Computed values

| crystal | space group | case | theory | remark | result |
|---|---|---|---|---|---|
| scandium impurity at the (10-12)[1-210] symmetric tilt boundary in hexagonal close-packed ruthenium | - | substituting for Ru 1.3 Å from the boundary plane, one solute atom per 0.69 nm² | r2SCAN | this method missed its lab check | segregation energy ΔE_seg from a bulk Ru substitutional site (negative if bound) -0.38 eV |
| Al(tBu)3 adsorbed on bare Cu(111) | - | coverage 0.67 per nm², intact | r²SCAN+rVV10 | - | distortion energy of the surface on adsorption 0.01 eV; E(adsorbate in adsorbed geometry) − E(relaxed free adsorbate) 0.22 eV; interaction energy of adsorbate and substrate frozen in their adsorbed geometries -1.40 eV; non-local dispersion part of the adsorption energy -0.87 eV |
| gamma titanium aluminide | - | - | PBEsol | not checked against measurements | combined area of the spin-up and spin-down Fermi surfaces 35.4 Å⁻²; average Fermi velocity 4.30 ×10⁵ m/s; electronic density of states at the Fermi energy, N(E_F) 0.881 states/(eV atom) |
| bare β-Si3N4(0001) | - | Cl atom (bonded to Si of the surface) of the adsorbed product of the step HfCl4 → HfCl3* + Cl*, coverage 0.67 per nm² | HSE06 ΔSCF on r²SCAN+rVV10 geometries | its lab check passed, but had no case like this; the surface is metastable, as it has a lower form; the product may have lower forms | Cl 2p3/2 core-electron binding energy (CEBE) from the adsorbate-free substrate's vacuum level on a scale anchored to one measured line 204.26 eV |
| rutile TiO2 with 4 F for O and 1 Ti vacancy in 8 formula units | - | lowest arrangement found, stress-free, space group C2/m, the ideal rutile cell's axes a ≤ b | LDA | the same calculation in PBEsol on the r2SCAN+rVV10 structure missed its lab check | aa component of the electronic dielectric tensor 5.92; ε_∞ (E ∥ b) 5.92; c-axis electronic dielectric constant 6.41 |
| amorphous SiO2 with 4.1×10¹⁴ F atoms/cm² | - | reaction Si* + F* + Ga(NMe2)3(g) → Si(NMe2)* + GaF(NMe2)2(g) at a top Si atom (originally bonded to 3 O and 1 F), 1.45 nm² cell | RPBE//r²SCAN+rVV10 | not checked against measurements; a state may be metastable; one patch of a glass that a learned potential made | energy change on ligand uptake 0.00 eV |
| amorphous InGaZnO4 with a low mass density of 5.24 g cm⁻³ | - | Zn atom (bonded to 4 O; 2.97 Å from the defect) at an O vacancy holding two H (charge +2; as one H on metal and a hydroxyl; the missing O was bonded to 1 In, 1 Ga and 1 Zn; nearest metals Ga at 1.6 Å, Zn at 2.0 Å, Zn at 3.0 Å, In at 3.0 Å and In at 3.6 Å) | r2SCAN | not checked against measurements; a learned potential made the glass; without the cell's charged background, about 0.2 eV higher per unit of positive charge; with the core hole its sign may differ | initial-state Zn 1s binding energy relative to the average for zinc in the defect-free film 0.57 eV; ΔE_B(Zn 1s, initial state) with respect to the same site in the defect-free cell 0.17 eV |
| ordered Hf0.5Zr0.5O2 | P21 | Ta-on-Hf substitution, an ordered alloy | HSE06 | - | d_NN(Ta–O) at q = +1 1.91 Å; off-center distance of the Ta dopant, charge state +1 0.02 Å; d_NN(Ta–O) at q = 0 2.00 Å; off-center distance of the Ta dopant, charge state 0 0.03 Å; d_NN(Ta–O) at q = -1 2.10 Å; off-center distance of the Ta dopant, charge state -1 0.06 Å |
| W | Im-3m | interstitial Cl | LAK + defect scattering theory | spin-orbit coupling would change it | residual resistivity per atomic percent in the dilute limit 18.8 μΩ cm per at.% |
| the reaction H2O* → OH* + H* on Mo(110) precovered with 10.7 O per nm² | - | 1.12 nm² cell | rev-vdW-DF2 | the layer has a lower arrangement that the search missed; counts from the reactant's rearranged layer | r(O···H) of the scissile bond in the transition structure 1.27 Å; magnitude of the TS imaginary frequency with the slab atoms held fixed 1380 cm-1; q_ads(TS), net Bader charge -0.28 e; ZPE correction to E_a,fwd -0.16 eV |
| loss of one I atom from adsorbed MoOI3 to the surface, forming MoOI2* and I*, on Si-terminated MoSi2(112) in the tetragonal phase | - | - | rev-vdW-DF2 | this method puts whole depositions too far uphill | reaction energy for separately adsorbed reactants and products -0.46 eV |
| gas-phase reaction SnCl(NMe2)3 → Sn(NMe2)3 + Cl | - | - | PBE0-D3(BJ) | - | d(Sn-Cl) to the leaving ligand in the reactant 2.371 Å; total Wiberg-Mayer bond order to the dissociating ligand 0.71; relaxed bond stiffness (inverse compliance) of the bond being cleaved 177 N/m; QTAIM charge of the leaving ligand in the reactant -0.63 e; ΔE_elec for dissociation into unrelaxed fragments 394 kJ/mol |